DFT results

According to HSE06 hybrid DFT, RuIr₅ [Cmmm] (remark: doubtful: it includes the strain energy of another functional's geometry) has a formation energy from the elements of -0.02 eV per atom.
At the DFT (PBEsol) level, a neutral Al vacancy (site 2 of 2) in TiRu5Al4 [P4/mmm] (40-atom cell) shows a density of electronic states g(E) within roughly 0.4 eV on either side of the Fermi level of 0.766 states/eV per atom.